Simulation summary

## AuGaSe$_2$ [I$\bar{4}$2d, tetragonal], on the lattice of AgGaSe2
SCAN results
calculated energy gap: 0.00 eV

## AuO [I41/a]
PET-OMAD-S (machine-learned potential) results
V/N: 13.9 Å³/atom

## Y$_2$Fe$_2$Ga [Immm, orthorhombic]
r2SCAN meta-GGA results
lowest zone-centre optic mode frequency (negative when imaginary): 106.9 cm^-1

## WV$_2$C$_2$Si [P6$_3$/mmc, hexagonal]
PET-OMat-S (machine-learned potential) results
c$_{44}$: 152.3 GPa
Poisson's ratio (Hill): 0.263
polycrystalline P-wave velocity: 6.779 km/s
v$_t$ (polycrystal): 3.842 km/s
elastic-constant Debye temperature T$_D$: 568.4 K

## Ga$_2$TeS$_4$ [C2/m, monoclinic]
HSE06+D3 results
remark: without LO-TO splitting
highest Γ-point phonon frequency: 414 cm^-1

## BiAlO3 [Cm]
revPBE0 results
maximum zone-centre vibrational frequency of the computational cell: 756.0 cm^-1

## ZrWCoSi2 [I-4m2], +1.5% biaxial strain in the (110) plane
DFT (PBEsol) results
V/N: 15.2 Å³/atom

## ordered W$_{0.8}$Mo$_{0.2}$C [Amm2, orthorhombic]
AM05 results
remark: doubtful: it includes the strain energy of another functional's geometry
formation energy: -0.24 eV per atom

## LiCd$_2$GaS$_4$ [I$\bar{4}$2m, tetragonal], +3% biaxial strain in the (001) plane
DFT (PBEsol) results
remark: without LO-TO splitting
highest Γ-point phonon frequency: 338 cm^-1

## Zr$_3$Si [I4/mmm, tetragonal]
SevenNet-0 (machine-learned potential) results
V/N: 20.3 Å³/atom

## Ba2HfS2Te2 [I4/mmm]
SevenNet-l3i5 (machine-learned potential) results
V/N: 31.5 Å³/atom

## MgSc$_3$Ru$_2$ [P4/mmm, tetragonal]
r2SCAN meta-GGA results
ρλ along the c-axis: 11.69 10⁻¹⁶ Ω m²

## LuTi$_2$TaO$_8$ [I$\bar{4}$m2, tetragonal]
PET-OMat-S+D3(BJ) (machine-learned potential) results
V/N: 12.2 Å³/atom

## Ba2AuN [R3m]
M08-HX results
calculated smallest valence-to-conduction band gap at the same k-point: 3.547 eV

## ordered Hf$_{0.5}$Ti$_{0.5}$Ag [P4mm, tetragonal]
RPA@r²SCAN results
formation energy: -0.07 eV per atom

## chalcostibite CuSbS2 [Pnma], -1.6% biaxial strain in the (001) plane
PET-OMat-S+D3(BJ) (machine-learned potential) results
lowest zone-centre optic mode frequency (negative when imaginary): 25.55 cm^-1

## ordered K$_{0.5}$Rb$_{1.5}$PdH$_2$ [Amm2, orthorhombic]
DFT (PBEsol) results
remark: doubtful
mean electronic dielectric constant ε$_∞$: 5.478
directionally averaged long-wavelength refractive index: 2.341

## ordered Hg$_{0.25}$Mg$_{0.75}$Te [P$\bar{4}$3m, cubic]
DD-r²SCANH results
calculated energy gap: 2.33 eV

## AgZnAsSe$_4$ [I$\bar{4}$, tetragonal]
r2SCAN meta-GGA results
V/N: 24.8 Å³/atom

## ordered PbSe$_{0.8}$Te$_{0.2}$ [R$\bar{3}$m, rhombohedral], at 6 GPa
HSE06 hybrid DFT results
calculated smallest valence-to-conduction band gap at the same k-point: 0.483 eV

## zinc orthogermanate [Imma, orthorhombic]
r2SCAN meta-GGA results
formation energy: -1.70 eV per atom

## ordered MoS$_{0.25}$Te$_{1.75}$ [P3m1, trigonal]
r²SCAN+rVV10 results
V/N: 24.6 Å³/atom

## Mg$_3$Zn$_2$Sn [P4/mmm, tetragonal]
PET-MAD-S 1.6 (machine-learned potential) results
B$_0$: 48 GPa

## Y$_6$Al$_2$O [Fm$\bar{3}$m, cubic]
optB88-vdW results
V/N: 24.0 Å³/atom